Calculated properties

Q: What does DD-PBE0 on HSE06 geometries give for a vacancy of Si next to a vacancy of Si in diamond cubic Si (space group Fd-3m) (charge +1, spin 1/2, about C2h symmetry, nucleus: Si with 4 Si at 2.35 to 2.37 Å, 5.91 Å from the atom with the most spin, mean of 4 alike) (remark: the ground state is unsure; not the lowest state that a search found; the isotropic part lacks core polarization)?
A: The Fermi-contact hyperfine coupling a for silicon-29 is -7.17 MHz and the axial spin-dipolar term b of the ²⁹Si A-tensor (A∥ = a_iso + 2b) is -1.32 MHz.